Formula	Symmetry	System	Theory	Remark	Result
a-Ga-Zn-O (cation ratio Ga:Zn = 1:5)	-	O atom (neighbours Ga at 1.88 Å (which has 4 O), Zn at 1.98 Å (4 O), Zn at 2.01 Å (5 O); 2.98 Å from the defect) at an O vacancy holding one H (charge +1; as H on metal; the missing O was bonded to 2 Ga and 1 Zn; nearest metals Ga at 1.7 Å, Zn at 1.8 Å, Ga at 3.0 Å, Zn at 3.5 Å and Zn at 3.5 Å)	LAK ΔSCF on r²SCAN geometries	not checked against measurements; a learned potential made the glass; includes a lasting rearrangement of the glass; without the cell's charged background, about 0.2 eV higher per unit of positive charge	O 1s core-level shift (CLS) from the mean O binding energy in the pristine film -0.51 eV
amorphous InGaZnO4	-	O atom (neighbours Ga at 1.81 Å (which has 4 O), Zn at 1.94 Å (4 O), Zn at 2.01 Å (3 O), Zn at 2.46 Å (5 O); 2.49 Å from the defect) at interstitial H (charge -1; as H on metal; nearest metals Zn at 1.7 Å, Zn at 1.8 Å, Ga at 3.0 Å, Ga at 3.0 Å and Zn at 3.2 Å)	r²SCAN ΔSCF	not checked against measurements; a learned potential made the glass; usually not the lowest form at this charge; without the cell's charged background, about 0.2 eV higher per unit of positive charge	O 1s core-level shift (CLS) from the mean O binding energy in the pristine film -0.53 eV
non-crystalline In–Ga–Zn oxide with [In]:[Ga]:[Zn] = 2:1:1	-	O atom (neighbours In at 2.15 Å (which has 6 O), In at 2.19 Å (6 O), In at 2.25 Å (6 O), In at 2.27 Å (6 O)), pristine, quenched model 3	LAK ΔSCF on r²SCAN geometries	not checked against measurements; a learned potential made the glass	O 1s core-level shift (CLS) from the mean O binding energy in the pristine film -0.30 eV
SiO2 on Si(001)	-	O atom (bonded to 2 Si at 1.62 to 1.65 Å with an angle of 137°; 2.0 Å from the defect's centre; 1.9 Å into the amorphous SiO2 from the interface) at a Si dangling bond (backed by three O) with added F (charge 0; 2.9 Å into the amorphous SiO2 from the interface) in a stack	PBEsol ΔSCF on HSE06 geometries	atoms' shifts narrowly missed their lab check; one small model of the interface	O 1s core-electron binding energy shift (ΔCEBE), zeroed at the interior average of the amorphous SiO2 film without the defect -0.29 eV; initial-state part of ΔE_B(O 1s) w.r.t. the mean E_B of interior sites in amorphous SiO2 with the defect absent 0.26 eV; core-hole screening part of the oxygen 1s XPS peak shift from the mean position inside the defect-free amorphous SiO2 layer -0.55 eV
SiO2 on the polar faces of 4H-SiC (model 4)	-	O atom (bonded to 2 Si at 1.63 to 1.65 Å with an angle of 131°; 3.0 Å from the defect's centre; 0.9 Å into the amorphous SiO2 from the interface at the Si face (0001) of 4H-SiC) at a regular C-C bond with added H (charge -1; 0.5 Å into the 4H-SiC from the interface at the Si face (0001) of 4H-SiC) in a stack	r²SCAN ΔSCF on HSE06 geometries	atoms' shifts narrowly missed their lab check; one small model of the interface; the named bond stays whole, and another breaks	O 1s CLS vs. the same atom with the defect absent -0.41 eV
monoclinic ZrO2	P21/c	tin substitutional on zirconium (SnZr), charge -2, atom: O with 3 Zr at 2.11 to 2.19 Å and 1 Sn at 2.60 Å, 2.6 Å from the defect	HSE06 ΔSCF on r²SCAN geometries	such values missed their lab check	oxygen 1s core-electron binding energy minus its value at the same site in the defect-free lattice -0.98 eV; O 1s core-level binding energy shift relative to the average over O sites in the perfect crystal -0.73 eV
In2O3 (amorphous)	-	O atom (of those within 4 Å) whose 1s level changes most at an O vacancy (charge 0)	HSE06 ΔSCF on r²SCAN geometries	not checked against measurements; a learned potential made the glass; most sites may ionize in a larger cell; some sites aren't minima in HSE06; some sites include a lasting rearrangement of the glass	O 1s core-level shift (CLS) averaged over 12 sites and referenced to the mean O binding energy in the defect-free film 0.07 eV; O 1s chemical shift with respect to the average O 1s binding energy in the defect-free film, lowest of 12 sites -0.34 eV; O 1s core-level binding energy shift relative to the O average in the defect-free film (maximum over 12 sites) 0.48 eV; 1-sigma scatter of the oxygen 1s core-electron binding energy shift (ΔCEBE) across 12 sites 0.29 eV; O 1s ⟨ΔE_b⟩ over the 5 sites with bonds to 3 In (zero at the mean O binding energy of the film without defects) -0.02 eV; O 1s ⟨ΔE_b⟩ over the 7 sites with bonds to 4 In (zero at the mean O binding energy of the film without defects) 0.13 eV
pristine NiAl (110) facet	-	O atom (bonded to C and Si, and to Al of the surface; O-C 1.45 Å, O-Si 1.74 Å, O-surface Al 2.07 Å) of intact adsorbed Si(OEt)4, adsorption density 1.08 nm⁻²	PBEsol ΔSCF on r²SCAN+rVV10 geometries	not checked against measurements; partly dissociated, with a bond stretched by over 18%	core-level O 1s binding-energy shift (relative to O bonded to C and Si in gaseous Si(OEt)4, after adding the adsorbate-free surface's work function) -0.24 eV
bare (-111) surface of monoclinic HfO2	-	O atom (in C2H3O2; bonded to C, and to Hf of the surface; one of 2 alike) of reacted acetic acid (split into C2H3O2 (on Hf) and H (on O)), adsorption density 0.76 nm⁻²	r²SCAN ΔSCF on r²SCAN+rVV10 geometries	not checked against measurements; other products may be lower	O 1s core-level shift with respect to C-bound O in gaseous AcOH -0.91 eV; initial-state O 1s chemical shift referenced to C-bonded O in the free AcOH molecule 0.93 eV; screening term in ΔE_B(O 1s) relative to C-bound O in AcOH(g) -1.84 eV
Al2O3-on-SiO2 dielectric stack on the (001) surface of silicon	-	mean line of the regular O atoms inside the amorphous Al2O3 in a stack	r²SCAN ΔSCF on HSE06 geometries	one small model of the interface; includes this model's interface dipole	O 1s core-level shift relative to the mean binding energy inside the amorphous SiO2 on the channel's top face -0.63 eV
non-crystalline In–Ga–Zn oxide with [In]:[Ga]:[Zn] = 3:1:1	-	O atom (neighbours Ga at 1.85 Å (which has 4 O), Ga at 2.02 Å (5 O), In at 2.04 Å (4 O); 2.77 Å from the defect) at interstitial H (charge -1; as H on metal; nearest metals In at 1.8 Å, In at 2.2 Å, Ga at 2.6 Å, In at 2.8 Å and In at 3.4 Å)	r²SCAN ΔSCF	not checked against measurements; a learned potential made the glass; usually not the lowest form at this charge; includes a lasting rearrangement of the glass; without the cell's charged background, about 0.2 eV higher per unit of positive charge	O 1s core-level shift (CLS) from the mean O binding energy in the pristine film -0.14 eV
HfZrO4	Pc	hafnium vacancy defect (VHf), polar orthorhombic phase, Hf and Zr in alternate (001) planes, charge -2, atom: O with 1 O at 1.48 Å, 1 Hf at 2.13 Å and 2 Zr at 2.27 to 2.76 Å, 2.1 Å from the defect	r²SCAN ΔSCF	such values missed their lab check	oxygen 1s core-electron binding energy minus its value at the same site in the defect-free lattice 1.81 eV; O 1s core-level binding energy shift relative to the average over O sites in the perfect crystal 1.59 eV; O 1s initial-state CLS vs. the equivalent site in defect-free bulk 1.78 eV; ΔE_B(O 1s) due to final-state effects (vs. the same site in the pristine host) 0.03 eV
amorphous In-Ga-Zn oxide (In:Ga:Zn = 5:1:6)	-	O atom (of those within 4 Å) whose 1s level changes most at an O vacancy holding one H (charge +1)	LAK ΔSCF on r²SCAN geometries	not checked against measurements; a learned potential made the glass; without the cell's charged background, about 0.2 eV higher per unit of positive charge; some sites include a lasting rearrangement of the glass	O 1s core-level shift (CLS) averaged over 12 sites and referenced to the mean O binding energy in the defect-free film 0.11 eV; O 1s chemical shift with respect to the average O 1s binding energy in the defect-free film, lowest of 12 sites -0.67 eV; O 1s core-level binding energy shift relative to the O average in the defect-free film (maximum over 12 sites) 0.83 eV
Ga2O3 (amorphous)	-	O atom (neighbours Ga at 1.85 Å (which has 4 O), Ga at 1.90 Å (5 O), Ga at 1.99 Å (4 O); H at 2.21 Å; 2.22 Å from the defect) at interstitial H (charge -1; as H on metal; nearest metals Ga at 1.6 Å, Ga at 1.7 Å, Ga at 2.5 Å, Ga at 2.6 Å and Ga at 3.2 Å)	LAK ΔSCF on r²SCAN geometries	not checked against measurements; a learned potential made the glass; usually not the lowest form at this charge; without the cell's charged background, about 0.2 eV higher per unit of positive charge	O 1s core-level shift (CLS) from the mean O binding energy in the pristine film -0.30 eV
alpha-quartz SiO2	-	fluorine substitutional on oxygen (FO), charge -1, atom: O with 2 Si at 1.59 to 1.74 Å, 2.4 Å from the defect	HSE06 ΔSCF on r²SCAN geometries	such values missed their lab check	O 1s XPS chemical shift relative to the defect-free host -2.25 eV
a-In-Ga-O (cation ratio In:Ga = 1:5)	-	O atom (neighbours Ga at 1.84 Å (which has 5 O), Ga at 1.86 Å (4 O), Ga at 2.06 Å (5 O); 2.51 Å from the defect) at interstitial H (charge -1; as H on metal; nearest metals Ga at 1.6 Å, Ga at 2.6 Å, Ga at 3.1 Å, Ga at 3.2 Å and Ga at 3.3 Å)	HSE06 ΔSCF on r²SCAN geometries	not checked against measurements; a learned potential made the glass; usually not the lowest form at this charge; without the cell's charged background, about 0.2 eV higher per unit of positive charge	O 1s core-level shift (CLS) from the mean O binding energy in the pristine film -0.17 eV
non-crystalline In–Ga–Zn oxide with [In]:[Ga]:[Zn] = 5:1:3	-	O atom (of a hydroxyl; neighbours Zn at 2.06 Å (which has 5 O), In at 2.17 Å (6 O), In at 2.39 Å (5 O); H at 1.015 Å; 1.01 Å from the defect) at interstitial H (charge -1; as a hydroxyl; nearest metals Zn at 2.4 Å, In at 2.6 Å, In at 2.7 Å, In at 2.7 Å and In at 2.8 Å)	r²SCAN ΔSCF	a learned potential made the glass; it may ionize in a larger cell; metals trap two of the electrons, and in HSE06 such forms are almost never as stable as charge +1; without the cell's charged background, about 0.2 eV higher per unit of positive charge	O 1s core-level shift (CLS) from the mean O binding energy in the pristine film 0.29 eV
amorphous In-Zn oxide (In:Zn = 1:1)	-	O atom (neighbours Zn at 1.93 Å (which has 4 O), Zn at 1.99 Å (4 O), In at 2.10 Å (6 O), In at 2.24 Å (6 O)), defect-free, quenched sample 4	LAK ΔSCF on r²SCAN geometries	not checked against measurements; a learned potential made the glass	O 1s core-level shift (CLS) from the mean O binding energy in the pristine film 0.46 eV
SiO2 on Si0.75Ge0.25(001) strained to Si	-	O atom (bonded to 2 Si at 1.62 Å with an angle of 148°; 2.4 Å from the defect's centre; 5.5 Å into the amorphous SiO2 from the interface) at an O vacancy (charge 0; 4.5 Å into the amorphous SiO2 from the interface) in a stack	PBEsol ΔSCF on HSE06 geometries	atoms' shifts narrowly missed their lab check; one small model of the interface; the alloy is an ordered stand-in	O 1s core-electron binding energy shift (ΔCEBE), zeroed at the interior average of the amorphous SiO2 film without the defect -0.20 eV; initial-state part of ΔE_B(O 1s) w.r.t. the mean E_B of interior sites in amorphous SiO2 with the defect absent -0.01 eV; core-hole screening part of the oxygen 1s XPS peak shift from the mean position inside the defect-free amorphous SiO2 layer -0.19 eV
amorphous In-Ga oxide (In:Ga = 3:1)	-	O atom (neighbours In at 2.17 Å (which has 4 O), In at 2.20 Å (6 O), In at 2.21 Å (5 O), In at 2.42 Å (5 O); 2.63 Å from the defect) at an O vacancy (charge 0; the missing O was bonded to 3 In; nearest metals In at 1.8 Å, In at 2.2 Å, In at 2.3 Å, In at 2.8 Å and Ga at 3.8 Å)	HSE06 ΔSCF on r²SCAN geometries	not checked against measurements; a learned potential made the glass	O 1s core-level shift (CLS) from the mean O binding energy in the pristine film -0.05 eV
m-HfO2(001) on a-SiO2	-	mean line of the regular O atoms inside the amorphous SiO2 in a stack	HSE06 ΔSCF	one small model of the interface; includes this model's interface dipole	O 1s binding energy shift with respect to the average peak position within the monoclinic HfO2 1.82 eV
HfO2/SiO2 (both amorphous) between (001)-oriented TiN electrodes with O added at an areal density of 1.7 nm⁻²	-	O atom (bonded to 2 Si at 1.62 Å with an angle of 128°; 4.3 Å into the amorphous SiO2 from the electrode's outer plane) in a stack	LAK ΔSCF on r²SCAN geometries	atoms' shifts narrowly missed their lab check; one small model of the interface; the shift's zero is unsure by a few tenths of an eV; includes this model's interface dipole	O 1s core-electron binding energy shift (ΔCEBE), zeroed at the mean for amorphous HfO2 lying 3 to 5.5 Å from the metal 1.26 eV
Al2O3/Al0.25Ga0.75N(0001) interface	-	O atom (bonded to 3 Al at 1.76 to 1.86 Å; 2.5 Å from the defect's centre; 2.9 Å into the amorphous Al2O3 from the interface at the N face (000-1) of Al0.25Ga0.75N) at an O vacancy (charge +2; 1.1 Å into the amorphous Al2O3 from the interface at the N face (000-1) of Al0.25Ga0.75N) in a stack	HSE06 ΔSCF	atoms' shifts narrowly missed their lab check; one small model of the interface; the glass has partly ordered; includes a wider rearrangement of the stack	O 1s CLS vs. the same atom with the defect absent 0.94 eV
Mo(110)-(2×1) with 0.5 ML of O in threefold hollow sites	-	O atom (in C6H15O3Si; bonded to C and Si; one of 2 alike) of reacted Si(OEt)4 (split into C6H15O3Si (on Mo and O) and C2H5O (on Mo)), adsorption density 0.89 nm⁻²	PBEsol ΔSCF on r²SCAN+rVV10 geometries	not checked against measurements; other products may be lower; the hole is probably overscreened in this small cell	core-level O 1s binding-energy shift (relative to O bonded to C and Si in gaseous Si(OEt)4, after adding the adsorbate-free surface's work function) 0.11 eV
alpha-Al2O3	R-3c	silicon substitutional on aluminum (SiAl), charge -1, atom: O with 1 Si at 1.72 Å and 3 Al at 1.94 to 2.06 Å, 1.7 Å from the defect	HSE06 ΔSCF on r²SCAN geometries	such values missed their lab check	O 1s XPS chemical shift relative to the defect-free host 0.25 eV
clean wurtzite ZnO(10-10)	-	O atom (in ClMoO2; bonded to Mo) of the adsorbed product of the step MoO2Cl2 → MoO2Cl* + Cl*, adsorption density 0.75 nm⁻²	HSE06 ΔSCF on r²SCAN+rVV10 geometries	not checked against measurements; the product may have lower forms; less sure, as electrons probably drifted into a level that the hole pulls down	O 1s core-level shift with respect to Mo-bound O in gaseous MoO2Cl2 -1.76 eV
Si(100)-(2×1):H with H–Si–Si–H dimers	-	O atom (in C5H6F3O2; bonded to C, and to Si of the surface; accepting an H bond from O) of reacted trifluoroacetylacetone (enol) (turned into C5H6F3O2 (with H from the slab, on Si)), adsorption density 0.85 nm⁻²	PBEsol ΔSCF on r²SCAN+rVV10 geometries	not checked against measurements; other products may be lower	core-level O 1s binding-energy shift (relative to O bonded to H and C in gaseous Htfac) -2.70 eV
amorphous Al2O3 on ZnO(11-20)	-	O atom (bonded to 4 Zn at 1.97 to 1.98 Å; 5.6 Å into the ZnO from the interface) in a stack	PBEsol ΔSCF on HSE06 geometries	atoms' shifts narrowly missed their lab check; one small model of the interface	oxygen 1s binding energy minus its average over the interior of the ZnO -0.01 eV; O 1s core-level shift in the initial-state approximation, referenced to the mean line inside the ZnO -0.01 eV; electronic relaxation contribution to the O 1s BE shift from the average over interior oxygen atoms of the ZnO 0.00 eV
non-crystalline In–Ga–Zn oxide with [In]:[Ga]:[Zn] = 3:1:2	-	O atom (neighbours Ga at 1.85 Å (which has 3 O), Ga at 1.93 Å (4 O), Zn at 2.02 Å (4 O), Zn at 2.49 Å (5 O); 2.69 Å from the defect) at an O vacancy holding one H (charge +1; as H on metal; the missing O was bonded to 1 In, 1 Ga and 2 Zn; nearest metals Ga at 1.7 Å, In at 2.2 Å, Zn at 2.9 Å, Zn at 3.0 Å and Zn at 3.0 Å)	r²SCAN ΔSCF	not checked against measurements; a learned potential made the glass; includes a lasting rearrangement of the glass; without the cell's charged background, about 0.2 eV higher per unit of positive charge	O 1s core-level shift (CLS) from the mean O binding energy in the pristine film 0.46 eV
amorphous Al2O3 sandwiched between TiN(001) electrodes with 5.2 additional O atoms/nm²	-	O atom (bonded to 3 Al at 1.77 to 1.92 Å; 2.7 Å from the defect's centre; 3.8 Å into the amorphous Al2O3 from the electrode's outer plane) at H on O's site (1.8 Å into the amorphous Al2O3 from the electrode's outer plane) in a stack	r²SCAN ΔSCF	atoms' shifts narrowly missed their lab check; one small model of the interface; the stack has a lower, rebuilt form	O 1s CLS vs. the same atom with the defect absent 0.12 eV
amorphous Al2O3 capped with amorphous ZrO2	-	O atom (bonded to 3 Al at 1.85 to 1.99 Å; 3.4 Å from the defect's centre; 1.6 Å into the amorphous Al2O3 from the interface) at interstitial H (charge +1; 2.2 Å into the amorphous Al2O3 from the interface) in a stack	r²SCAN ΔSCF on HSE06 geometries	atoms' shifts narrowly missed their lab check; one small model of the interface; includes a wider rearrangement of the stack; includes this model's interface dipole	O 1s core-electron binding energy shift (ΔCEBE), zeroed at the interior average of the amorphous ZrO2 film without the defect 1.27 eV
clean Ru(0001)	-	O atom (in CHO2; bonded to C, and to Ru of the surface) of reacted HCOOH (split into CHO2 (on Ru) and H (on Ru)), adsorption density 0.99 nm⁻²	r²SCAN ΔSCF on r²SCAN+rVV10 geometries	not checked against measurements; other products may be lower	O 1s BE shift (after adding the work function of the surface without adsorbates, reference: O attached to C in HCOOH vapor) -2.77 eV; initial-state contribution to the oxygen 1s chemical shift from oxygen bonded to carbon in HCOOH vapour, corrected by adding the adsorbate-free substrate's work function 1.40 eV; final-state component ΔE_final of the O 1s shift from O bonded to C in HCOOH gas, after addition of the work function of the surface without adsorbate -4.17 eV